DFT results

According to RPBE, a Nb substitutional on Zr (4-fold site) in Zr3GeO8 (I-42m) (1 of 6 replaced) (remark: doubtful: it includes the strain energy of another functional's geometry) has a substitutional energy of 3.24 eV. At the LDA level, a Sn substitutional on Ga in alpha-GaN (1 of 18 replaced) (remark: doubtful: it includes the strain energy of another functional's geometry) shows a substitutional energy of 3.14 eV.